Simulation summary

Within RPBE ΔSCF on r2SCAN+rVV10 geometries, a surface Ir atom (bonded to 9 Ir, and to Cl of the adsorbate; level with the adsorbate-free surface's top heavy atom; one of 4 alike) beside reacted InCl3 (split into Cl2In (on Ir) and Cl (on Ir)) on clean Ir(111) (at a coverage of 0.98/nm²) (remark: its lab check passed, but had no case like this; other products may be lower) is found to have a BE(Ir 4f7/2) relative to the Fermi edge with single-line experimental calibration of 60.48 eV and an E_B(Ir 4f7/2) − E_B(substrate Ir 4f7/2) of -0.33 eV.

Within B3LYP-D4/C-PCM with no outer waters, [RuF(OH)₅]²⁻(aq) (oct., spin mult. 3) (remark: a species may have a lower form) is found to have an O–H bond length for the most positively charged H of 0.970 Å, a ZPVE of 176.4 kJ mol⁻¹ and a ruthenium coordination number (CN) of 6.

Within CCSD(T)//ωB97X-D3(BJ), gaseous InH(NEtMe) (name: (ethylmethylamido)hydridoindium) (remark: not checked against measurements) is found to have a vertical IP of 7.39 eV, an adiabatic ionization energy (AIE) of 6.24 eV, a vertical EA of 1.13 eV, an electron affinity (adiabatic) of 1.69 eV and a first VDE of the corresponding monoanion of 1.98 eV.

Within ωB97X-D3(BJ), the gas-phase silylation TaCl5 + Si2Cl6 → Ta(SiCl3)Cl4 + SiCl4 is found to have an activation entropy ΔS‡ at 298 K and 1 bar for the singlet pathway from isolated reactants of -197.0 J/(mol K) and a ZPVE term in the enthalpy barrier for the singlet channel with respect to infinitely separated reactants of 2.4 kJ mol⁻¹.